DFT results

1. HgLi₂SnTe₄ (I4̄2m), Sb substituting for Sn, 1/4 substitution: DFT (r2SCAN) substitutional energy 1.10 eV
2. chalcopyrite copper gallium ditelluride, Li substituting for Ga, 1/8 substitution: hybrid DFT (HSE06) (remark: doubtful: it includes the strain energy of another functional's geometry) substitutional energy 0.54 eV
3. BaCuGe₃ (I4mm), K substituting for Ba, 1/5 substitution: DFT (r2SCAN) (remark: doubtful) substitutional energy 1.52 eV
4. ScTi₃ (P6₃/mmc), Lu substituting for Sc, 1/6 substitution: WC (remark: doubtful: it includes the strain energy of another functional's geometry) substitutional energy 0.24 eV
5. Ga₂Ta₃Zr (Fmm2), Sn substituting for Ta (next to 4 Ga, 8 Ta and 3 Zr), 1/18 substitution: PET-OMAD-S (machine-learned potential) substitutional energy 0.71 eV
6. AlAuCu₂S₄ (I4̄2m), Cd substituting for Al, 1/4 substitution: DFT (r2SCAN) substitutional energy 2.17 eV
7. Ru₂SnZr (Fm3̄m), Al substituting for Sn, 1/8 substitution: r²SCAN+SOC substitutional energy -0.58 eV
8. chalcopyrite cadmium germanium diarsenide, Bi substituting for Cd, 1/8 substitution: N12 (remark: doubtful) substitutional energy 1.44 eV
9. Al₂AsSb (I4̄2d), Pb substituting for Al, 1/20 substitution: hybrid DFT (HSE06) (remark: doubtful: it includes the strain energy of another functional's geometry) substitutional energy 1.95 eV
10. C₃Cu₂S₃ (P1̄), Ga substituting for C (site 1 of 3), 1/12 substitution: DFT (LDA) (remark: doubtful: it includes the strain energy of another functional's geometry) substitutional energy 1.10 eV
11. MgTi₂Zr₃ (P4/mmm), Mn substituting for Mg, 1/4 substitution: MACE-MPA-0 (machine-learned potential) substitutional energy 0.88 eV
12. GaIn₂P₂Sb (Imm2), Ge substituting for Ga, 1/5 substitution: DFT (r2SCAN) substitutional energy 1.59 eV